Formula & System & Method & Remark & Result \\
\hline
Mg diffusion along the coincidence interface of Cu(001) with TiN(001) & matched at 13:9 surface cells, rotated by 33.7°, TiN strained by 1.5% and 1.5% & r²SCAN & this method missed its lab check; an idealized interface & E$_{m}$ of the substitutional Mg–Cu vacancy pair along [110] 1.07 eV; E$_{m}$ of the substitutional Mg–Cu vacancy pair along [$\bar{1}$10] 1.07 eV; E$_{m}$ of the Mg interstitial/interstitialcy along [110] 1.76 eV; E$_{m}$ of the Mg interstitial/interstitialcy along [$\bar{1}$10] 1.76 eV \\
Mg diffusion along the Σ17 (410)[001] symmetric tilt grain boundary in fcc Cu & - & RPBE & the same calculation in r2SCAN missed its lab check & E$_{m}$ of the substitutional Mg–Cu vacancy pair along [001] 1.11 eV; E$_{m}$ of the substitutional Mg–Cu vacancy pair along [1$\bar{4}$0] 1.53 eV \\